Task: estimate the r²SCAN+rVV10 result for CaTaN2 (R-3m, #166).
Answer: plasma energy (minimum over polarisation directions) 3.98 eV, solar absorption efficiency of a flat surface 50 %, plasmonic quality factor −ε1/ε2 at 1550 nm 4.71, reflectivity at 1550 nm 93 %, visible light transmission (VLT) at 10 nm film thickness 57 % and reflectivity difference ΔR between polarisations at λ = 1550 nm 3 points

Q: What does r2SCAN give for Cu2ZnGa (Pnma) (wavelength: 633, thickness: 10)?
A: The plasma energy (minimum over polarisation directions) is 7.51 eV, the middle principal plasma frequency normalised by the highest is 0.97, the reflectivity at 633 nm is 51 %, the plasmonic quality factor −ε1/ε2 at 633 nm is 0.00, the CIE L* is 82 and the red–green coordinate a* is -5.

Task: estimate the r²SCAN+rVV10 result for LuHf2Ru3Si3 (Amm2, #38) (wavelength: 633, thickness: 10).
Answer: plasma energy (minimum over polarisation directions) 1.43 eV, middle principal plasma frequency normalised by the highest 0.28, reflectivity at 633 nm 49 %, plasmonic quality factor −ε1/ε2 at 633 nm 0.00, CIE L* 76 and red–green coordinate a* -1

Task: estimate the r²SCAN+rVV10 result for Hg4BClF3 (P1, #1).
Answer: plasma energy (minimum over polarisation directions) 0.27 eV, solar absorption efficiency of a flat surface 57 %, plasmonic quality factor −ε1/ε2 at 633 nm 2.47 and reflectivity at 633 nm 41 %

Q: What does PBEsol give for In2Te (P4/nmm, #129) (wavelength: 800, thickness: 10)?
A: The plasma energy (minimum over polarisation directions) is 3.85 eV, the reflectivity at 800 nm is 69 %, the plasmonic quality factor −ε1/ε2 at 800 nm is 0.00, the CIE L* is 88, the red–green coordinate a* is 0.00 and the b* value is 1.

Task: estimate the r²SCAN+rVV10 result for KSrNi2N2 (Pmmm, #47) (wavelength: 633, thickness: 10).
Answer: plasma energy (minimum over polarisation directions) 0.79 eV, optical transmission window width above the lowest-energy plasmon 0.10 eV, reflectivity at 633 nm 42 %, plasmonic quality factor −ε1/ε2 at 633 nm 0.47, CIE L* 70 and red–green coordinate a* 0.00

Q: What does r²SCAN+rVV10 give for BiZnF6 (P4/m, #83)?
A: The plasma energy (minimum over polarisation directions) is 1.32 eV, the solar absorption efficiency of a flat surface is 72 %, the plasmonic quality factor −ε1/ε2 at 633 nm is 0.00 and the reflectivity at 633 nm is 15 %.

Q: What does PBEsol give for Y3Cu4Ge4 (Immm, #71) (wavelength: 300, thickness: 10)?
A: The plasma energy (minimum over polarisation directions) is 2.50 eV, the reflectivity at 300 nm is 48 %, the plasmonic quality factor −ε1/ε2 at 300 nm is 0.14, the CIE L* is 74, the red–green coordinate a* is 0.00 and the b* value is -3.

Task: estimate the PBEsol result for Li2Hg3PbBi4 (P4/mmm, #123) (wavelength: 633, thickness: 10).
Answer: plasma energy (minimum over polarisation directions) 4.99 eV, middle principal plasma frequency normalised by the highest 1, optical transmission window width above the lowest-energy plasmon 0.00 eV, reflectivity at 633 nm 90 %, plasmonic quality factor −ε1/ε2 at 633 nm 3.14 and CIE L* 95

Q: What does PBEsol give for B2 ScCu (Pm-3m) (wavelength: 555, thickness: 10)?
A: The plasma energy (minimum over polarisation directions) is 5.25 eV, the middle principal plasma frequency normalised by the highest is 1, the reflectivity at 555 nm is 39 %, the plasmonic quality factor −ε1/ε2 at 555 nm is 0.12, the CIE L* is 69 and the red–green coordinate a* is 7.

Task: estimate the r2SCAN result for KCu2S2 (P-3m1, #164).
Answer: plasma energy (minimum over polarisation directions) 1.13 eV, solar absorption efficiency of a flat surface 64 % and middle principal plasma frequency normalised by the highest 1

Q: What does r2SCAN give for AgNb3S6 (P-62m, #189)?
A: The plasma energy (minimum over polarisation directions) is 1.18 eV, the solar absorption efficiency of a flat surface is 70 %, the plasmonic quality factor −ε1/ε2 at 633 nm is 0.00, the reflectivity at 633 nm is 27 % and the visible light transmission (VLT) at 10 nm film thickness is 61 %.